We ran r2SCAN+rVV10 on the band of the B-O stretch of OH bonded to B and Hf (mixed with the Si-O stretch of O bonded to B and Si; one mode per cell) at the reacting site after the step B-O-H* + HfCl4 → B-O-HfCl3* + HCl (earlier: BCl3 binds at O-H and loses Cl as HCl, then H2O replaces the grafted group's Cl with OH, releasing HCl (twice)) on hydroxylated α-cristobalite SiO$_2$(101) (single silanols, 4.9 OH/nm²) (in-plane cell area of 1.6 nm²) (remark: such values missed their lab check in r2SCAN+rVV10; the product may have lower forms) and found that its harmonic frequency ω is 789 cm^-1.